Computed values

HLE17 gives Ga5P3Se3 in Pmm2 a calculated Eg of 1.05 eV.